Calculated properties

Y4MgFe [C2/m]
functional: r²SCAN
normalized volume derivative of the magnetic moment, (V/M)(dM/dV): 0.81
bulk modulus: 41.3 GPa

SrIrPt [Imma]
functional: r²SCAN
normalized volume derivative of the magnetic moment, (V/M)(dM/dV): 5.23
bulk modulus: 146 GPa

NbTi6Sb [Amm2]
functional: r²SCAN
normalized volume derivative of the magnetic moment, (V/M)(dM/dV): 2.56
bulk modulus: 114 GPa

FeCrB [Fmmm]
functional: r²SCAN
normalized volume derivative of the magnetic moment, (V/M)(dM/dV): 2.15
bulk modulus: 229 GPa

Ni12Gd2As7 [P-6]
functional: r²SCAN
normalized volume derivative of the magnetic moment, (V/M)(dM/dV): 0.02
bulk modulus: 157 GPa

Ta2Co3Ir3 [Pmmm]
functional: r²SCAN
normalized volume derivative of the magnetic moment, (V/M)(dM/dV): 3.79
bulk modulus: 256 GPa

Zr2Hf3Sc4 [P3m1]
functional: r²SCAN
normalized volume derivative of the magnetic moment, (V/M)(dM/dV): -0.25
bulk modulus: 77.1 GPa

SnRu2Mg [Fm-3m]
functional: r²SCAN
normalized volume derivative of the magnetic moment, (V/M)(dM/dV): 3.12
bulk modulus: 173 GPa

CrV2Se2S4 [Pc]
functional: r²SCAN+rVV10
normalized volume derivative of the magnetic moment, (V/M)(dM/dV): 0.82
bulk modulus: 35.0 GPa

InV2Ti2 [I4/mmm]
functional: r²SCAN
normalized volume derivative of the magnetic moment, (V/M)(dM/dV): 2.47
bulk modulus: 109 GPa

Pt3TaTi2 [Imma]
functional: r²SCAN
normalized volume derivative of the magnetic moment, (V/M)(dM/dV): 2.38
bulk modulus: 224 GPa

InZrSc2 [P4/mmm]
functional: r²SCAN
normalized volume derivative of the magnetic moment, (V/M)(dM/dV): 0.75
bulk modulus: 74.4 GPa

Gd2Ni12P7 [P-6]
functional: r²SCAN
normalized volume derivative of the magnetic moment, (V/M)(dM/dV): 0.02
bulk modulus: 182 GPa

Zn2CoFe [P4mm]
functional: r²SCAN
normalized volume derivative of the magnetic moment, (V/M)(dM/dV): 0.45
bulk modulus: 132 GPa

ZnPt9V2 [P4/mmm]
functional: r²SCAN
normalized volume derivative of the magnetic moment, (V/M)(dM/dV): 1.57
bulk modulus: 249 GPa

IrLa4AsTe2 [P2/m]
functional: r²SCAN+rVV10
normalized volume derivative of the magnetic moment, (V/M)(dM/dV): 6.09
bulk modulus: 60.9 GPa

Cu2P3O9 [Cmcm]
functional: r²SCAN
normalized volume derivative of the magnetic moment, (V/M)(dM/dV): 0.11
bulk modulus: 38.7 GPa

MnCa3N4 [Pmn2_1]
functional: r²SCAN
normalized volume derivative of the magnetic moment, (V/M)(dM/dV): 0.54
bulk modulus: 90.5 GPa

AuPt4Fe5 [P4/mmm]
functional: r²SCAN
normalized volume derivative of the magnetic moment, (V/M)(dM/dV): 0.41
bulk modulus: 202 GPa

Y2CoNiGa4 [Amm2]
functional: r²SCAN
normalized volume derivative of the magnetic moment, (V/M)(dM/dV): 14.3
bulk modulus: 93.7 GPa

AlMo4V5 [P4/mmm]
functional: r²SCAN
normalized volume derivative of the magnetic moment, (V/M)(dM/dV): 7.36
bulk modulus: 198 GPa

Sr2MnPt3Sb4 [P-4m2]
functional: r²SCAN
normalized volume derivative of the magnetic moment, (V/M)(dM/dV): 0.32
bulk modulus: 86.1 GPa

Fe2LaP2 [I4/mmm]
functional: r²SCAN
normalized volume derivative of the magnetic moment, (V/M)(dM/dV): 1.35
bulk modulus: 93.7 GPa

Cu3PdLa4 [Pmm2]
functional: r²SCAN
normalized volume derivative of the magnetic moment, (V/M)(dM/dV): 1.45
bulk modulus: 53.2 GPa

SnCuRhMn [F-43m]
functional: r²SCAN
normalized volume derivative of the magnetic moment, (V/M)(dM/dV): 0.39
bulk modulus: 146 GPa

NiFeScSi2 [I-4m2]
functional: r²SCAN
normalized volume derivative of the magnetic moment, (V/M)(dM/dV): 4.63
bulk modulus: 127 GPa

monoclinic rhenium(IV) oxide [P2_1/c]
functional: r²SCAN
normalized volume derivative of the magnetic moment, (V/M)(dM/dV): 2.58
bulk modulus: 225 GPa

AuMg3Y4 [P4/mmm]
functional: r²SCAN
normalized volume derivative of the magnetic moment, (V/M)(dM/dV): 1.06
bulk modulus: 51.2 GPa

Rh2CuAg3O6 [C2/m]
functional: r²SCAN
normalized volume derivative of the magnetic moment, (V/M)(dM/dV): 0.19
bulk modulus: 151 GPa

Y4RhGa [C2/c]
functional: r²SCAN
normalized volume derivative of the magnetic moment, (V/M)(dM/dV): 3.52
bulk modulus: 51.9 GPa

Rh4MnSr2Sb3 [P-4m2]
functional: r²SCAN
normalized volume derivative of the magnetic moment, (V/M)(dM/dV): 0.35
bulk modulus: 104 GPa

Zn3ZrSc2 [P4/mmm]
functional: r²SCAN
normalized volume derivative of the magnetic moment, (V/M)(dM/dV): 0.78
bulk modulus: 91.3 GPa